First-principles data

According to r2SCAN, Ag2Se [#63] has a width of the hyperbolic frequency range of 0.11 eV and an absorptive part ε_2 of the interband dielectric function averaged from 800 to 2500 nm of 6.3. At the r2SCAN level, Mg2Si [#129] shows a width of the hyperbolic frequency range of 0.12 eV and an absorptive part ε_2 of the interband dielectric function averaged from 800 to 2500 nm of 2.4. According to r2SCAN, Mn2Ge [P-62m] has a width of the hyperbolic frequency range of 0.00 eV and an absorptive part ε_2 of the interband dielectric function averaged from 800 to 2500 nm of 31. According to r2SCAN, Sr2Ag3AuAl4 [P-4m2] has a width of the hyperbolic frequency range of 0.00 eV and an absorptive part ε_2 of the interband dielectric function averaged from 800 to 2500 nm of 35. According to r2SCAN, SrPt2GaSi [P4/nmm] has a width of the hyperbolic frequency range of 0.00 eV and an absorptive part ε_2 of the interband dielectric function averaged from 800 to 2500 nm of 40. According to r2SCAN, Ca2Ir3GaGe4 [P-4m2] has a width of the hyperbolic frequency range of 0.00 eV and an absorptive part ε_2 of the interband dielectric function averaged from 800 to 2500 nm of 39. At the r2SCAN level, Ta3Mo8 [C2/m] shows a width of the hyperbolic frequency range of 0.00 eV and an absorptive part ε_2 of the interband dielectric function averaged from 800 to 2500 nm of 38. At the r2SCAN level, Pd6YP4 [#187] shows a width of the hyperbolic frequency range of 0.00 eV and an absorptive part ε_2 of the interband dielectric function averaged from 800 to 2500 nm of 39. At the r2SCAN level, Zn2Cu10Y [#69] shows a width of the hyperbolic frequency range of 0.00 eV and an absorptive part ε_2 of the interband dielectric function averaged from 800 to 2500 nm of 57. According to r2SCAN, Zn3RhCa2 [#166] has a width of the hyperbolic frequency range of 0.00 eV and an absorptive part ε_2 of the interband dielectric function averaged from 800 to 2500 nm of 37. At the r2SCAN level, Ga5In2Mg5 [#12] shows a width of the hyperbolic frequency range of 0.00 eV and an absorptive part ε_2 of the interband dielectric function averaged from 800 to 2500 nm of 76. At the r2SCAN level, Pd2IrRh5 [#139] shows a width of the hyperbolic frequency range of 0.00 eV and an absorptive part ε_2 of the interband dielectric function averaged from 800 to 2500 nm of 102.